Computed values

Mn5Ge [Cmmm, No. 65], (131) facet, slab: large / BEEF-vdW, on RPBE's structures (remark: relaxed again to a volume 9% smaller than its try's) / BEEF-vdW-computed energy of adsorption for CH3 0.21 eV